With r²SCAN+rVV10, we obtain for the reaction O-H* + Ru(EtCp)(dmpd) → O-Ru(EtCp)* + Hdmpd (Ru(EtCp)(dmpd) = (2,4-dimethylpentadienyl)(ethylcyclopentadienyl)ruthenium) at a full inhibitor layer of bis(dimethylamino)dimethylsilane (bound by SiMe2(NMe2)2 + H* → SiC4H12N* + C2H7N; 2.1 per nm²) on a-SiO2 with a surface OH coverage of 4.1 per nm² (1.45 nm² cell) (remark: one patch of a glass that a learned potential made; the slab has a lower form) an atoms-in-molecules (AIM) charge of the reacting O atom at the transition state of -1.53 e, an atoms-in-molecules (AIM) charge of the reacting H atom at the transition state of 0.28 e, an atoms-in-molecules (AIM) charge of the reacting Ru atom at the transition state of 0.79 e and an atoms-in-molecules (AIM) charge of the reacting C atom at the transition state of -0.17 e.